DFT (r2SCAN) gives Ag3 Al1 Sr4 (Pmm2, no. 25) a formation energy of -0.24 eV atom⁻¹. DFT (r2SCAN) gives Ca1 Ge1 Ni2 (P6_3/mmc, no. 194) an unscreened plasma frequency of 5.33 eV, a root-mean-square Fermi velocity of 5.91 ×10⁵ m/s, a bulk resistivity × electron mean free path of 10.7 ×10⁻¹⁶ Ω m², a minimum plasma energy ħω_p of 2.67 eV, a largest intraband plasma frequency of 6.25 eV and a ρλ product along the best axis of 7.95 ×10⁻¹⁶ Ω m².